formula & system & method & remark & result \\
\hline
a free-standing (001) film of 6 cation layers cut from polar orthorhombic (Pca21) Hf0.5Zr0.5O2 & polar axis c, Hf and Zr in alternate planes, with 2 × (OH⁻ added on the positive face and H⁺ added on the negative face) per 26 Å² cell, faces named by its polarization as cut & r2SCAN+rVV10 & not checked against measurements; the film left that phase as it relaxed, and what it became depends on the search & average bond length in cation layer 1 from the positive polar surface 2.115 Å; average bond length in cation layer 2 from the positive polar surface 2.130 Å; average bond length in cation layer 3 from the positive polar surface 2.133 Å; average bond length in cation layer 4 from the positive polar surface 2.133 Å; average bond length in cation layer 5 from the positive polar surface 2.130 Å; average bond length in cation layer 6 from the positive polar surface 2.115 Å \\
free-standing HfO$_2$ slab (parent phase: monoclinic P21/c, orientation: (100), cation layers: 8) & clean slab & r2SCAN+rVV10 & not checked against measurements & average bond length in cation layer 1 from the surface (averaged over both surfaces) 2.074 Å; average bond length in cation layer 2 from the surface (averaged over both surfaces) 2.121 Å; average bond length in cation layer 3 from the surface (averaged over both surfaces) 2.126 Å; average bond length in cation layer 4 from the surface (averaged over both surfaces) 2.125 Å \\
a free-standing (001) film of 8 cation layers cut from tetragonal (P42/nmc) ZrO2 & indexed on a 3.6 × 3.6 × 5.2 Å cell, with 2 H2O taken up on each face per 26 Å² cell & r2SCAN+rVV10 & not checked against measurements; it may have no barrier to the lower form; only metastable & average bond length in cation layer 1 from the surface (averaged over both surfaces) 2.193 Å; average bond length in cation layer 2 from the surface (averaged over both surfaces) 2.162 Å; average bond length in cation layer 3 from the surface (averaged over both surfaces) 2.172 Å; average bond length in cation layer 4 from the surface (averaged over both surfaces) 2.167 Å \\